amorphous SiO<sub>2</sub> surface with an OH density of 4.1 nm⁻², reaction O-H* + MoOF4 → O-MoOF3* + HF at a full inhibitor layer of acetic acid (bound by AcOH + OH* → C2H3O2* + H2O; 3.4 per nm²), less one molecule per cell,, supercell area of 1.45 nm²
functional: r²SCAN+rVV10
remark: one patch of a glass that a learned potential made; the slab has a lower form
QTAIM charge of the reacting O atom at the transition state: -1.42 e
QTAIM charge of the reacting H atom at the transition state: 0.69 e
QTAIM charge of the reacting Mo atom at the transition state: 3.01 e
QTAIM charge of the reacting F atom at the transition state: -0.72 e